First-principles data

[r2SCAN+rVV10//rev-vdW-DF2] reaction MoO(acac)2* → Mo(acac)2* + O* on Mo(321), acac: acetylacetonate (remark: the same calculation in rev-vdW-DF2 missed its lab check): activation barrier from the adsorbed reactant = 0.51 eV
[RPBE//rev-vdW-DF2] O abstraction from CH2C(CH2)CH2O* by the Ru(10-15) surface to give tmm* + O*, tmm: trimethylenemethane: activation barrier from the adsorbed reactant = 0.94 eV